La2Te4O11 in C2/c by r2SCAN => electron DOS effective mass 4.4 m_0, effective density of states in the conduction band at 300 K 2.3e+20 cm^-3, spacing of the two lowest CBs 0.01 eV, effective mass (holes) 2.1 m_0, m_h* (DOS) 2.3 m_0, 300 K effective density of valence-band states N_V 8.5e+19 cm^-3
C12H10Br2Te in I41 by r2SCAN+rVV10 => electron DOS effective mass 2.7 m_0, effective density of states in the conduction band at 300 K 1.1e+20 cm^-3, spacing of the two lowest CBs 0.05 eV, effective mass (holes) 2.6 m_0, m_h* (DOS) 2.6 m_0, 300 K effective density of valence-band states N_V 1e+20 cm^-3
VAsO4 in P21/c by r2SCAN => electron mass 6° off the c-axis 17 m_0, b-axis electron effective mass 19 m_0, CB effective mass m_e* at 6° from the a* direction 30 m_0
IrZnGa4 in I4/mcm by r2SCAN => real permittivity ε′ at 633 nm -3.7, imaginary part of the dielectric function at 633 nm 15